{"formula": "low-density amorphous structure of InGaZnO4 at 5.24 grams per cubic centimetre", "case": "O atom (bonded to 2 In, 1 Ga and 1 Zn; 2.60 Å from the defect) at an O vacancy (charge +2; the missing O was bonded to 2 In and 2 Zn; nearest metals In at 2.4 Å, Zn at 2.4 Å, Zn at 2.5 Å, In at 2.7 Å and Ga at 3.4 Å)", "xc": "HSE06 on r2SCAN geometries", "remark": "such values missed their lab check; a learned potential made the glass", "electric quadrupole coupling constant C_Q of the O-17 nucleus [MHz]": -2.02}